Sr2RuRhFe2Si4 (C222) by r2SCAN → lowest optical-branch frequency at the BZ center (negative for an imaginary mode) 122.7 cm^-1
TiTa2WN4 (P3m1) by PBEsol → lowest optical-branch frequency at the BZ center (negative for an imaginary mode) 101.4 cm^-1